At the HSE06 level, the N$_\text{C}$ defect in cubic diamond (carbon) shows a nearest-neighbour N–C distance, charge state 0 of 1.47 angstrom, a Δr(N) from the lattice site, q = 0 of 0.23 angstrom, a nearest-neighbour N–C distance, charge state -1 of 1.43 angstrom and a Δr(N) from the lattice site, q = -1 of 0.36 angstrom.